Calculated properties

TASK run on H interstitial near the GeO2–Ge(001) interface, 4.2 Å into the Ge from interface 1, bonded to 2 Ge at charge +1, bonded to 1 Ge at charge -1 (remark: one site in one model; shallow levels aren't counted; its rebonding leaves an atom further out short of a bond) finished: stable charge state q for EF = EV (Ge) = 1 e, most stable charge state for a Fermi level at the Ge conduction-band edge = -1 e
TASK run on three-coordinate N bonded to three Ge atoms in place of a dangling-bond Ge near the Al2O3/Ge(001) boundary, 0.3 Å into the Ge from interface 1, the upper (001) face of Ge against Al2O3 (remark: one site in one model; shallow levels aren't counted) finished: stable charge state q for EF = EV (Ge) = 0.00 e, most stable charge state for a Fermi level at the Ge conduction-band edge = -1 e